First-principles data

LAK on r2SCAN geometries gives an O atom (neighbours Zn at 1.95 Å (which has 4 O), Zn at 1.99 Å (5 O), In at 2.04 Å (5 O); 4.35 Å from the defect) at an O vacancy (charge +1; the missing O was bonded to 3 In and 1 Ga; nearest metals Ga at 2.2 Å, In at 2.3 Å, In at 2.4 Å, In at 2.8 Å and In at 3.0 Å) in low-density a-InGaZnO4 (ρ = 5.53 g/cm³) (remark: a learned potential made the glass; this form is never the stable one in HSE06) a s-channel spin population in the atom's projector augmented-wave sphere of 0.004 electrons and a p-projected spin density integrated over the atomic PAW sphere of 0.092 electrons.

HSE06 on r2SCAN geometries predicts that a Zn atom (neighbours O at 1.90, 1.94, 2.02 and 2.15 Å; nearest metal Ga at 3.05 Å; 6.2 Å from the defect) at an O vacancy holding one H (charge 0; as H on metal; the missing O was bonded to 1 Ga and 3 Zn; nearest metals Zn at 1.7 Å, Zn at 2.0 Å, Ga at 2.2 Å, Zn at 2.3 Å and Ga at 3.3 Å) in a-GaZnO (Ga:Zn = 1:1) (remark: a learned potential made the glass; this form is never the stable one in HSE06) has a s-channel spin population in the atom's projector augmented-wave sphere of 0.004 electrons, a p-projected spin density integrated over the atomic PAW sphere of 0.003 electrons and an on-site d spin population (PAW sphere) of 0.001 electrons.

r²SCAN predicts that a Zn atom (neighbours O at 1.93, 1.97, 2.01, 2.18 and 2.37 Å; nearest metal Ga at 2.95 Å; 4.99 Å from the defect) at an O vacancy holding one H (charge 0; as H on metal; the missing O was bonded to 2 Ga and 1 Zn; nearest metals Ga at 1.9 Å, Ga at 2.0 Å, Zn at 2.3 Å, Ga at 3.2 Å and Ga at 3.3 Å) in amorphous Ga-Zn oxide (Ga:Zn = 5:1) (remark: a learned potential made the glass; it may ionize in a larger cell; this form is never the stable one in HSE06) has a s-channel spin population in the atom's projector augmented-wave sphere of 0.006 electrons, a p-projected spin density integrated over the atomic PAW sphere of 0.003 electrons and an on-site d spin population (PAW sphere) of 0.001 electrons.

HSE06 on r2SCAN geometries predicts that an H atom (neighbours Zn at 1.70 Å (which has 4 O), Zn at 1.70 Å (4 O); nearest O at 2.38 and 2.62 Å) at interstitial H (charge 0; as H on metal; nearest metals Zn at 1.7 Å, Zn at 1.7 Å, Zn at 2.6 Å, Zn at 3.3 Å and Ga at 3.4 Å) in a-In–Ga–Zn–O with cation ratio In:Ga:Zn = 1:3:6 (remark: a learned potential made the glass; the structure isn't a minimum in HSE06; this form is never the stable one in HSE06) has a s-channel spin population in the atom's projector augmented-wave sphere of 0.099 electrons.

r²SCAN gives a Ga atom (neighbours O at 1.86, 1.86 and 1.88 Å; nearest metal Zn at 3.05 Å; 1.71 Å from the defect) with the most spin in its sphere at an O vacancy (charge +1; the missing O was bonded to 1 In, 1 Ga and 1 Zn; nearest metals Ga at 1.7 Å, Zn at 2.0 Å, In at 2.5 Å, Ga at 3.1 Å and In at 3.4 Å) in a-In–Ga–Zn–O with cation ratio In:Ga:Zn = 1:3:2 (remark: a learned potential made the glass; this form is never the stable one in HSE06) a s-channel spin population in the atom's projector augmented-wave sphere of 0.079 electrons, a p-projected spin density integrated over the atomic PAW sphere of 0.089 electrons and an on-site d spin population (PAW sphere) of 0.013 electrons.